First-principles data

When neutral ruthenium on the lanthanum site (site 3 of 3) in La5Ru2Sn (space group Fmmm) (32 atoms per supercell, pure elements as reference) is calculated with PBEsol, the formation energy is 2.4 eV.

We ran r²SCAN+D3(BJ) on a neutral tantalum-site vacancy in Hf2TaSe4Te2 (space group P3m1) (36 atoms per supercell, pure elements as reference) and found that its formation energy is 1.8 eV.

We ran PBEsol on a neutral Ru-on-Mo antisite in Nb2MoRu (space group P4/mmm) (32-atom cell, from the pure elements) and found that its formation energy is 0.0 eV.

We ran PBEsol on a neutral arsenic-site vacancy (site 2 of 5) in InGa4As5 (space group Cm) (30 atoms per supercell, pure elements as reference) (remark: doubtful) and found that its formation energy is 3.0 eV.